DFT results

| compound | space group | system | method | result |
|---|---|---|---|---|
| Tl23Mg4AuCl32 | Cmmm, no. 65 | - | HSEsol | formation energy -1.18 eV per atom |
| CuNi2O4 | Fd-3m, no. 227 | (100) surface | r2SCAN | adsorption energy of H by r2SCAN -1.36 eV; adsorption energy of Cl by r2SCAN -0.48 eV; adsorption energy of H less that of Cl by r2SCAN -0.87 eV |
| Cd3BeS4 | P-43m | - | r2SCAN+rVV10 | volume 21.9 Å³ per atom |
| PbVO(P2O7) | P212121 | (100) surface | r2SCAN+U | adsorption energy of H2O on a metal or metalloid ion -0.82 eV; adsorption energy of CO on a metal or metalloid ion -0.20 eV; adsorption energy of CO on a metal or metalloid ion less that of H2O 0.62 eV |
| Cr5Si | P-3m1, no. 164 | - | PBEsol | calculated band gap 0.00 eV |
| ScNbC2 | R-3m, no. 166 | - | r2SCAN, at 300 K with vibrations | volume at 300 K with vibrations by r2SCAN 11.89 Å³ per atom |
| Eu3In | P63/mmc | - | r2SCAN+rVV10 | shear modulus 16 GPa; Young's modulus 39 GPa |
| ReMnIr6 | P4/mmm | - | r2SCAN | volume 14.2 Å³ per atom |